According to DD-RSH-CAM, C_i in 2H-MoS2 [P6_3/mmc, #194] (remark: a lower state may be missing; a charge may not be stable; this method missed its lab check) has a lowest stable charge of -2 e.
According to HSE06 hybrid DFT, Rh_Ga in alpha-Ga2O3 [R-3c, #167] has a lowest stable charge of 0.00 e.
According to r²SCAN with HSE06 band edges, Rh on Zn's site in zinc-blende ZnSe [F-43m] has a lowest stable charge of -1 e.
At the HSE06 hybrid DFT level, Co_C in orthorhombic Si2CN4 [Aea2, #41] (remark: a charge may not be stable; the carriers may be the host's own; this method missed its lab check) shows a lowest stable charge of -3 e.
According to r²SCAN+rVV10 with HSE06 band edges, Cu_Ge in triclinic ordered GeSe0.25S0.75 [P-1, #2] (ordered alloy, host site 2i (neighbors: 2 × S, 1 × Se, ⟨d⟩ = 2.48 Å)) (remark: a charge may not be stable; this method missed its lab check) has a lowest stable charge of -3 e.
According to HSE06 hybrid DFT, Ca_Y in rhombohedral YOF (remark: a further charge may be stable; not checked against measurements) has a lowest stable charge of -1 e.
At the DD-RSH-CAM level, W_Sc in bixbyite Sc2O3 (site 8a, first coordination shell 6 × O, average site–O distance 2.12 Å) (remark: a charge may not be stable; a further charge may be stable) shows a lowest stable charge of -3 e.
At the DD-RSH-CAM level, interstitial Si in monoclinic HfO2 [P21/c] (remark: a lower state may be missing; this method missed its lab check) shows a lowest stable charge of -2 e.
According to r²SCAN with HSE06 band edges, Cr_Al in luzonite Ga0.75Al0.25As [P-43m, #215] (alloy with an ordered atomic arrangement) (remark: a charge may not be stable; this method missed its lab check) has a lowest stable charge of -2 e.
According to r²SCAN+rVV10 with HSE06 band edges, I_Se in 2H-MoSe2 [P6_3/mmc, #194] (remark: a charge may not be stable; this method missed its lab check) has a lowest stable charge of -1 e.
According to HSE06 hybrid DFT, Ru_i in cubic ordered Ga0.75Al0.25P [P-43m, #215] (alloy with an ordered atomic arrangement) (remark: a lower state may be missing; a charge may not be stable; this method missed its lab check) has a lowest stable charge of -2 e.
At the r²SCAN with HSE06 band edges level, Ag_Al in tetragonal ordered In0.5Al0.5P [P-4m2, #115] shows a lowest stable charge of -2 e.
According to DD-RSH-CAM, W_i in cubic ordered Ga0.25Al0.75P [P-43m, #215] (alloy with an ordered atomic arrangement) (remark: a lower state may be missing; a further charge may be stable; this method missed its lab check) has a lowest stable charge of 0.00 e.
According to DD-RSH-CAM, Pd_W in monoclinic WO3 [P2_1/c, #14] has a lowest stable charge of -3 e.
At the r²SCAN with HSE06 band edges level, potassium at the titanium position in rhombohedral barium titanate (remark: a further charge may be stable) shows a lowest stable charge of -3 e.
According to r²SCAN with HSE06 band edges, Ir_Y in YAG (Al5Y3O12) has a lowest stable charge of -2 e.